Task: estimate the the study of doping limits (r2SCAN, against HSE06's band edges) result for rock-salt PbSe.
Answer: n-type doping limit below the conduction-band bottom -0.26 eV and p-type doping limit above the valence-band top -0.57 eV

Q: What does the study of doping limits (r2SCAN+rVV10, against HSE06's band edges) give for AgHg2GaTe4 in I-42m?
A: The n-type doping limit below the conduction-band bottom is -0.083 eV and the p-type doping limit above the valence-band top is 0.17 eV.

Q: What does the study of doping limits (r2SCAN, against HSE06's band edges) give for Sn₂InNa in #19?
A: The n-type doping limit below the conduction-band bottom is -0.39 eV and the p-type doping limit above the valence-band top is 0.19 eV.

Q: What does the study of doping limits (r2SCAN, against HSE06's band edges) give for PtSiSb in #61?
A: The n-type doping limit below the conduction-band bottom is -0.49 eV, the p-type doping limit above the valence-band top is -0.58 eV and the lower doping limit is -0.58 eV.